Calculated properties

GeLaTa [P4/nmm, #129] / r²SCAN / lattice parameter along the a axis 4.079 angstrom / length of lattice vector c 8.447 angstrom
Ga₂Ru₈TaZr₅ [P2/m, #10] / r²SCAN / lattice parameter along the a axis 7.802 angstrom / b-axis lattice constant 4.500 angstrom / length of lattice vector c 7.806 angstrom / density 10.19 g cm⁻³ / average nearest-neighbour interatomic distance 2.705 angstrom / β angle of the conventional unit cell 109.5 deg